Calculated properties

Crystal; Symmetry; Theory; Average ε_∞
Ca₂CrWO₈; I4̄m2, No. 119; DFT (PBE); 3.354